PBE predicts that the (110) surface of CsKTe3 (space group Cmc21) (13.9 Å film) has a nearest-neighbor distance averaged over all atoms of 3.170 Å, an extent of the slab's atomic coordinates along the surface normal of 13.14 Å and a minimum nearest-neighbour distance of 2.789 Å.

PBE+D3(BJ) gives rock-salt KF(110) (16.9 Å thick film) (remark: doubtful: it includes the strain energy of another functional's geometry) a γ_surf of 0.6 J m⁻².

LDA predicts that BaSc2HfO6 (space group No. 26) (remark: doubtful: it includes the strain energy of another functional's geometry) has an E_f of -3.8 eV per atom.

PBE predicts that a neutral vacant N site (Va_N) in MoN (space group No. 194) (calculated in a cell of 32 atoms) has a density of states N(E) averaged over approximately EF ± 0.4 eV of 0.437 states/eV per atom.